DFT results

Compound  Space group  Case  Method  Remark  ∂Em/∂ε_biax in the (001) plane, tensile strain positive [meV/%]  Minimum strain derivative of the migration barrier over orientations, uniaxial stress along [100] (tensile strain positive) [meV/%]  (∂Em/∂ε)_max over orientations, uniaxial stress along [100], tension positive [meV/%]
4H-SiC  P63mc, #186  Mn_i diffusion, path: the lowest for long-range travel within one plane, charge +2  PBEsol  the supercell may bias an open shell's anisotropy; not checked against measurements  35  -3  40